Within r2SCAN, Sc$_2$VMoC$_4$ [P$\bar{6}$m2, No. 187] is found to have a ΔE$_f$ of -0.6 eV/atom. Within PBEsol, Ba$_2$Pd [I4$_1$/amd, No. 141] is found to have a ΔE$_f$ of -0.4 eV/atom. HgZnTe$_2$ [I$\bar{4}$2d, No. 122] was studied in r2SCAN, where its ΔE$_f$ equals -0.4 eV/atom. CsZnSb [P6$_3$/mmc, No. 194] was studied in r2SCAN+rVV10, where its ΔE$_f$ equals -0.5 eV/atom. Within r2SCAN+U, NiPtRhIrO6 [R3] is found to have a ΔE$_f$ of -0.9 eV/atom. Within r2SCAN, GeBrCl [R3m, No. 160] is found to have a ΔE$_f$ of -0.7 eV/atom. Within HSE06, K$_{10}$Mg$_4$Ge$_4$S$_{17}$ [P$\bar{4}$b2, No. 117] is found to have a ΔE$_f$ of -1.2 eV/atom. Within r2SCAN+rVV10, NaBiW2O8 [P-1] is found to have a ΔE$_f$ of -2.2 eV/atom. Within r2SCAN, FeRu3Si6 [Pbcn] is found to have a ΔE$_f$ of -0.5 eV/atom. Within r2SCAN, Cs$_3$KSnO$_4$ [Cc, No. 9] is found to have a ΔE$_f$ of -1.6 eV/atom. triberyllium diphosphide (Be$_3$P$_2$) [P2$_1$3, No. 198] was studied in r2SCAN+rVV10, where its ΔE$_f$ equals -0.2 eV/atom. Within HSE06, CsMgF3 [P63/mmc] is found to have a ΔE$_f$ of -3.3 eV/atom.